Computed values

* ordered Sn0.75Ge0.25O2 (001) surface in Immm, 10.0 Å film: DFT (PBEsol) IP 7.22 eV
* plumbous oxide (010) surface in P212121, 8.2 Å film: HISS IP 5.29 eV
* YTaO4 in Pmn21, (100) surface, 7.1 Å film: r2SCAN meta-GGA IP 5.88 eV
* Sr2AlBiO6 in I4/m, (100) surface, 5.6 Å film: r2SCAN meta-GGA IP 5.28 eV
* FeF2, (001) film, about 10 Å thick: r2SCAN meta-GGA (remark: not the ground state; doubtful: the result may owe much to the strain of another method's geometry) IP 4.98 eV
* In2Al3P4Sb (010) surface in Cm, 4.1 Å film: HSE06 hybrid DFT IP 6.01 eV
* Ce2O2S (11-20) surface in P-3m1, 3.9 Å film: MS0 IP 2.17 eV
* K2NaNbSe4 (100) surface in I-42m, 12.0 Å film: HISS IP 6.45 eV
* InAsS3, P substituting for As in a sheet, 1 in 4: HSE06 hybrid DFT IP 6.12 eV
* AgIBr2 (100) surface in C2/m, 7.4 Å film: r2SCAN meta-GGA IP 5.91 eV
* Ag2CdP2S6 in C2/c, 2D form, 2 layers: HLE17 IP 7.70 eV
* Ga2SeS in Pmn21, sheet, 2 layers: sX-LDA IP 6.27 eV